First-principles data

Al1 Cd1 S1 Sb1 (R3m) by PBEsol => formation energy per atom -0.43 eV per atom
C1 Hf3 O2 (I4/mmm) by rSCAN => formation energy per atom -2.04 eV per atom
silver iridium sulfide (AgIrS₂) (P-3m1) by r2SCAN => formation energy per atom -0.30 eV per atom
Ba2SH2 (I4/mmm) by LDA => formation energy per atom -1.24 eV per atom